Calculated properties

DFT-r2SCAN gives Zr<sub>3</sub>B<sub>4</sub> [Immm] a nearest neighbours (B–B) of 1.86 Å and a nearest neighbours (Zr–B) of 2.52 Å.

r2SCAN+U+rVV10 gives NaCaMnBr6 [P312] an electrons per atom (filled shells, Mn 3d) of 5.1, a band centre from the Fermi level (filled shells, Mn 3d) of -3.84 eV, an electrons per atom (filled shells, Br 4p) of 5.6 and a band centre from the Fermi level (filled shells, Br 4p) of -1.71 eV.

DFT-r2SCAN predicts that Ca<sub>3</sub>SiAs<sub>4</sub> [Pnma] has a mean Bader basin volume (Ca) of 15.0 Å³, a mean Bader basin volume (Si) of 13.0 Å³ and a mean Bader basin volume (As) of 33.9 Å³.

DFT-r2SCAN predicts that Co<sub>2</sub>Pd [I4/mmm] has a volume of 12 Å³ per atom.

DFT-r2SCAN predicts that NbVNiRh [Pmmm] has an interband ε2 (0.5 eV) of 77, an interband ε2 (0.75 eV) of 66, an interband ε2 (1 eV) of 53, an interband ε2 (1.25 eV) of 45, an interband ε2 (1.5 eV) of 42 and an interband ε2 (2 eV) of 29.

r2SCAN+rVV10 gives RbGeCl<sub>3</sub> [P2<sub>1</sub>/m] a field gradient Vzz (Rb) of -1.28 ×10²¹ V/m², a field gradient's asymmetry (Rb) of 0.10, a quadrupole coupling size (Rb) of 4.12 MHz, a highest NQR line (Rb) of 2.06 MHz, a field gradient Vzz (Ge) of -11.5 ×10²¹ V/m² and a field gradient's asymmetry (Ge) of 0.10.

DFT-r2SCAN gives Nb2AuZn [P21/m] a volume of 17 Å³ per atom.

DFT-r2SCAN predicts that Ba<sub>8</sub>RhPdAg<sub>2</sub> [P2/m] has a resistivity times mean free path along worst axis of 64.0 ×10⁻¹⁶ Ω m².

DFT-r2SCAN gives LiPm2OsO6 [P21/c] a mean electron effective mass of 3.60 electron masses.

DFT-r2SCAN gives Ag4Si [P-421c] an interband ε2 (3 eV) of 15 and an interband ε2 (5 eV) of 4.0.

DFT-r2SCAN gives RhPdGe<sub>2</sub> [P2<sub>1</sub>/m] a shear modulus of 58.8 GPa, a Young's modulus of 157 GPa, a Poisson ratio of 0.33, a density of 9.43 g/cm³, a hydrostatic bulk modulus of 152 GPa and a universal anisotropy index of 1.9.

r2SCAN+rVV10 predicts that CdZnAsI [R3m] has a formation energy of -0.3 eV per atom.

DFT-r2SCAN predicts that Ti2GeN [P63/mmc] has a unscreened plasma energy of free electrons of 5.21 eV, a least unscreened plasma energy over polarisations of 3.54 eV, a lowest plasmon of 16.22 eV, a sunlight absorbed by an opaque piece of 40 %, a daylight through a 10 nm film of 23 % and a width of hyperbolic range of 0.00 eV.

DFT-r2SCAN predicts that Ho2HgO4 [C2/m] (remark: 4f levels left out) has a calculated least direct gap slope with log volume of -1.03 eV and a hydrostatic bulk modulus of 125 GPa.

r2SCAN shifted to the HSE06 gap gives AlAsTe [Pca2<sub>1</sub>] a refractive index at 589 nm (along a) of 5.04, a refractive index at 589 nm (along b) of 4.99 and a refractive index at 589 nm (along c) of 4.92.

DFT-r2SCAN gives Yb2MnH6 [Fm-3m] a states at Fermi level with spin-orbit coupling of 1.12 per eV per atom.

DFT-r2SCAN gives Gd<sub>5</sub>Fe<sub>2</sub>B<sub>6</sub> [R-3m] a site moments (Fe) of -1.71 μB.

DFT-r2SCAN predicts that Pt<sub>3</sub>Sb [I4/mmm] has an interband ε2 (3 eV) of 20 and an interband ε2 (5 eV) of 8.5.

DFT-r2SCAN gives NiPdCuAu [I-4m2] a magnetisation of 0.21 T and a spin polarisation at Fermi level of -56 %.

r2SCAN+rVV10 gives Sb2TeI [R-3m] a mean electron effective mass of 0.22 electron masses.

DFT-r2SCAN gives Sr<sub>2</sub>YPt<sub>9</sub> [R-3m] a states at Fermi level with spin-orbit coupling of 0.58 per eV per atom.

DFT-r2SCAN predicts that Cu2MgSnSe4 [I-4] has a field gradient Vzz (Se) of 27.5 ×10²¹ V/m² and a field gradient's asymmetry (Se) of 0.17.

r2SCAN+rVV10 predicts that CsInBr<sub>4</sub> [Pnma] has an energy above hull of 41 meV/atom, a cohesive energy of 2.94 eV/atom and a density of 3.99 g/cm³.

DFT-r2SCAN predicts that RbMnTc<sub>2</sub>O<sub>8</sub> [P-3] has an electrons per atom (filled shells, Rb 4p) of 6.0, a band centre from the Fermi level (filled shells, Rb 4p) of -11.40 eV, an electrons per atom (filled shells, Mn 3d) of 5.1, a band centre from the Fermi level (filled shells, Mn 3d) of -2.91 eV, an electrons per atom (filled shells, Tc 4d) of 4.4 and a band centre from the Fermi level (filled shells, Tc 4d) of -7.26 eV.